Computed values

Q: What does r2SCAN+rVV10 give for KZnAs [P-6m2, hexagonal]?
A: The incompressibility is 38 GPa.

Task: estimate the r2SCAN+rVV10 result for Hg3Ga2Br8 [P-1, triclinic].
Answer: E_f -0.74 eV/atom

Q: What does r2SCAN give for Cs2Sr3I8 [R-3m, rhombohedral]?
A: The mean atomic volume is 61.9 Å³ per atom.

Q: What does PBE give for TiBeC [P4/nmm, tetragonal]?
A: The E_f is -0.39 eV/atom.